{"compound": "a-In-Ga-O (cation ratio In:Ga = 1:1)", "system": "H atom (of a hydroxyl; nearest O at 0.997 and 1.74 Å; its O has Ga at 1.87 Å (which has 4 O), Ga at 1.94 Å (5 O)) at an O vacancy holding two H (charge +2; as one H on metal and a hydroxyl; the missing O was bonded to 3 Ga; nearest metals Ga at 1.9 Å, Ga at 2.0 Å, Ga at 2.4 Å, In at 3.3 Å and Ga at 3.3 Å)", "method": "HSE06 on r2SCAN geometries", "remark": "such values missed their lab check, which had only other elements; a learned potential made the glass", "quadrupole coupling C_Q of ²H [MHz]": 0.199, "field-gradient asymmetry η": 0.08}
{"compound": "amorphous InGaZnO4 of low density (5.24 g/cm³)", "system": "Ga atom (bonded to 4 O; 3.61 Å from the defect) at an O vacancy with one H 2.8 Å away (charge -1; as H on metal; the missing O was bonded to 2 Ga and 2 Zn; the metals nearest to the vacant site are Ga at 1.5 Å, Ga at 1.6 Å, Zn at 2.5 Å, Zn at 2.8 Å and Ga at 3.6 Å)", "method": "HSE06 on r2SCAN geometries", "remark": "such values missed their lab check; a learned potential made the glass; metals trap two of the electrons, and in HSE06 such forms are almost never as stable as charge +1", "quadrupole coupling C_Q of ⁷¹Ga [MHz]": -15.0}